{"formula": "trigonal Pd2Al3", "sg": "P-3m1, trigonal", "case": "rearranged defect that replaces one Al with C", "xc": "RPBE", "remark": "not checked against measurements", "formation energy relative to that of off-center C on Al's site, at the 1a Al site [eV]": -0.92}